At the r2SCAN+rVV10 level, Cr1 Cs4 S4 in P42/nmc, tetragonal shows an effective mass of holes in the a–b plane of 6.0 m₀ and a hole effective mass along c of 8.4 m₀. At the DFT (r2SCAN) level, As1 Cd1 F1 O2 in P21/m, monoclinic shows a hole effective mass along b of 0.97 m₀, an a-axis hole mass mh,a of 1.1 m₀ and a mh* (⊥ ab plane) of 11 m₀. According to r2SCAN+rVV10, C14H12F2N2O3 in P-1, triclinic has a hole effective mass at 14° from [1−10] of 9.5 m₀. According to DFT (r2SCAN), K2Sc(CO3)(PO4) in P21/m has a [10−1] hole mass of 33 m₀, a hole effective mass along b of 37 m₀ and a hole effective mass mh* at 29° from [100] of 44 m₀. According to DFT (r2SCAN), Na3PtSc3O8 in R-3m has an effective mass of holes in the a–b plane of 1.9 m₀ and a hole effective mass along c of 13 m₀. At the r2SCAN+U level, Br8 K2 Pb1 U1 in P2/m, monoclinic shows a [101] hole mass of 0.63 m₀, a hole effective mass along b of 1.7 m₀ and a hole effective mass at 6° from [10−1] of 24 m₀. According to DFT (r2SCAN), K2Cd(SeO4)2·2H2O in P-1 has a mh* (9° from c*) of 4.5 m₀, a hole effective mass mh* at 11° from [100] of 7.0 m₀ and an effective mass of holes at 12° to the ac-plane normal of 20 m₀. According to DFT (r2SCAN), Ba3 Mo1 N4 in Pbca, orthorhombic has a hole effective mass along c of 6.7 m₀, an a-axis hole mass mh,a of 12 m₀ and a hole effective mass along b of 15 m₀.